DFT results

When cleavage through a sheet of C on Si sites in the (001) plane of tetragonal molybdenum disilicide (#139) (C11b structure, 2.44 C per nm² or 1 per 4 primitive cells of the plane, neutral cell, cut between atomic planes 1.33 Å apart, with Si outermost on both sides) is calculated with r2SCAN+rVV10 on r2SCAN geometries (remark: not checked against measurements), the change in rigid work of separation per C atom relative to the pure crystal is -1.94 eV, the ideal cleavage strength (rigid separation, estimated at the opening where the r2SCAN stress peaks) is 32.1 GPa and the relative change in peak traction compared with the pure crystal, estimated at the r2SCAN peak opening is -11.6 %.